{"formula": "La2Sb(001) surface", "sg": "Pnma, #62", "case": "15.7 Å film", "xc": "r²SCAN", "E_surf [J m⁻²]": 0.84}
{"formula": "Pt3Sr2Zn6(10-10) surface", "sg": "P-62m, #189", "case": "13.3 Å film", "xc": "HSE", "remark": "doubtful: it includes the strain energy of another functional's geometry", "E_surf [J m⁻²]": 0.90}
{"formula": "S4Ti5(110) surface", "sg": "I4/m, #87", "case": "6.6 Å film", "xc": "HSE", "remark": "doubtful: it includes the strain energy of another functional's geometry", "E_surf [J m⁻²]": 0.62}
{"formula": "LaPRh(11-20) surface", "sg": "P63/mmc, #194", "case": "8.2 Å film", "xc": "GGA-PBEsol", "E_surf [J m⁻²]": 1.49}
{"formula": "B2Ga3NP4(11-20) surface", "sg": "R3m, #160", "case": "5.2 Å film", "xc": "optPBE-vdW", "remark": "doubtful: it includes the strain energy of another functional's geometry", "E_surf [J m⁻²]": 0.93}
{"formula": "Y5AuSe4", "sg": "I4/m", "case": "(100) surface, 9.0 Å film", "xc": "GGA-PBEsol", "E_surf [J m⁻²]": 1.02}
{"formula": "HfRh3Ge2", "sg": "P63/mmc", "case": "(10-10) surface, 11.0 Å film", "xc": "r²SCAN", "E_surf [J m⁻²]": 1.91}
{"formula": "IrV9(010) surface", "sg": "C2/m, #12", "case": "8.4 Å film", "xc": "HSE", "remark": "doubtful: it includes the strain energy of another functional's geometry", "E_surf [J m⁻²]": 2.90}
{"formula": "Co2SnZr2(100) surface", "sg": "P4/mbm, #127", "case": "7.1 Å film", "xc": "HSEsol", "remark": "doubtful: it includes the strain energy of another functional's geometry", "E_surf [J m⁻²]": 2.08}
{"formula": "PdSe2Zr6(10-10) surface", "sg": "P-62m, #189", "case": "12.9 Å film", "xc": "PET-MAD-S 1.6 (machine-learned potential)", "E_surf [J m⁻²]": 1.24}
{"formula": "AsIn3SSe2(100) surface", "sg": "Pmn21, #31", "case": "10.3 Å film", "xc": "BEEF-vdW", "remark": "doubtful: it includes the strain energy of another functional's geometry", "E_surf [J m⁻²]": 0.38}
{"formula": "Ca2In6Mg(10-10) surface", "sg": "P-3m1, #164", "case": "11.1 Å film", "xc": "GGA-PBEsol", "E_surf [J m⁻²]": 0.60}
{"formula": "Sn3Y5(101) surface", "sg": "I4/mcm, #140", "case": "10.8 Å film", "xc": "optPBE-vdW", "remark": "doubtful: it includes the strain energy of another functional's geometry", "E_surf [J m⁻²]": 1.02}
{"formula": "Ba4Br5Sb(010) surface", "sg": "C2/m, #12", "case": "7.4 Å film", "xc": "GGA-PBEsol", "E_surf [J m⁻²]": 0.38}
{"formula": "Au2Sn", "sg": "I4/mmm", "case": "(101) surface, 6.8 Å film", "xc": "SOGGA", "E_surf [J m⁻²]": 0.65}
{"formula": "Ag2Ba(11-20) surface", "sg": "P6/mmm, #191", "case": "14.4 Å film", "xc": "optB88-vdW", "remark": "doubtful: it includes the strain energy of another functional's geometry", "E_surf [J m⁻²]": 0.72}
{"formula": "RbLi2AcBi2", "sg": "P-3m1", "case": "(11-20) surface, 7.3 Å film", "xc": "HSE", "E_surf [J m⁻²]": 0.55}
{"formula": "Cu2HfS2Se(001) surface", "sg": "C2/m, #12", "case": "13.3 Å film", "xc": "SevenNet-0 (machine-learned potential)", "E_surf [J m⁻²]": 0.30}
{"formula": "CoTa8(110) surface", "sg": "I4/mmm, #139", "case": "13.5 Å film", "xc": "HSE", "remark": "doubtful: it includes the strain energy of another functional's geometry", "E_surf [J m⁻²]": 2.74}
{"formula": "B19 MoRh(001) surface", "case": "19.1 Å film", "xc": "HISS", "remark": "doubtful: it includes the strain energy of another functional's geometry", "E_surf [J m⁻²]": 2.43}
{"formula": "CZr2(11-20) surface", "sg": "R-3m, #166", "case": "5.0 Å film", "xc": "MS0", "remark": "doubtful: it includes the strain energy of another functional's geometry", "E_surf [J m⁻²]": 2.45}
{"formula": "Ba4Mg5Y(110) surface", "sg": "P4/mmm, #123", "case": "8.7 Å film", "xc": "r²SCAN", "E_surf [J m⁻²]": 0.51}
{"formula": "Fe2Ir3(10-11) surface", "sg": "R-3m, #166", "case": "9.2 Å film", "xc": "PET-OMat-S (machine-learned potential)", "E_surf [J m⁻²]": 2.51}
{"formula": "WIr", "sg": "P4/mmm", "case": "(110) surface, 5.8 Å film", "xc": "DFT-LDA", "remark": "doubtful: it includes the strain energy of another functional's geometry", "E_surf [J m⁻²]": 4.00}
{"formula": "MgTiN2", "sg": "R-3m", "case": "(10-10) surface, 6.1 Å film", "xc": "GGA-PBEsol", "E_surf [J m⁻²]": 3.71}
{"formula": "PdZn3", "sg": "I4/mmm", "case": "(100) surface, 3.7 Å film", "xc": "optB88-vdW", "remark": "doubtful: it includes the strain energy of another functional's geometry", "E_surf [J m⁻²]": 1.23}
{"formula": "Au8Ga2Sb(110) surface", "sg": "C2/m, #12", "case": "11.2 Å film", "xc": "BEEF-vdW", "remark": "doubtful: it includes the strain energy of another functional's geometry", "E_surf [J m⁻²]": 0.43}
{"formula": "AlN(110) surface", "sg": "P42/mnm, #136", "case": "13.1 Å film", "xc": "GGA-PBEsol", "E_surf [J m⁻²]": 2.47}
{"formula": "Ir2V(001) surface", "sg": "I41/amd, #141", "case": "5.8 Å film", "xc": "PET-OMat-S (machine-learned potential)", "E_surf [J m⁻²]": 3.20}
{"formula": "GaIr2Zn(110) surface", "sg": "P4/mmm, #123", "case": "6.4 Å film", "xc": "HSE", "remark": "doubtful: it includes the strain energy of another functional's geometry", "E_surf [J m⁻²]": 2.07}
{"formula": "MgAgSn", "sg": "I4/mmm", "case": "(110) surface, 9.0 Å film", "xc": "r2SCAN+SOC", "remark": "doubtful: it includes the strain energy of another functional's geometry", "E_surf [J m⁻²]": 0.60}
{"formula": "Hf3N4Sc2(10-10) surface", "sg": "P-3m1, #164", "case": "11.0 Å film", "xc": "HSE", "remark": "doubtful: it includes the strain energy of another functional's geometry", "E_surf [J m⁻²]": 2.75}